* MgCu2-type ScFe2(100) slab: DFT (r2SCAN) work function φ 3.55 eV
* Mg2RhSi(0001) slab in P63/mmc: DFT (r2SCAN) work function φ 2.56 eV
* LuNi4As2(211) slab in P42/mnm, NM calculation: DFT (r2SCAN) work function φ 4.38 eV
* La3HgO in Imma, (011) surface: DFT (r2SCAN) work function φ 3.10 eV
* Ba4InBi4 in P42/nmc, (100) surface: DFT (r2SCAN) work function φ 3.30 eV
* Ba3Sn2(210) slab in P4/mbm: r2SCAN+rVV10 work function φ 2.28 eV
* orthorhombic MnCoSi in Pnma, (112) surface: DFT (r2SCAN) work function φ 4.61 eV
* CsCl-type LiAg(210) slab: DFT (r2SCAN) work function φ 3.35 eV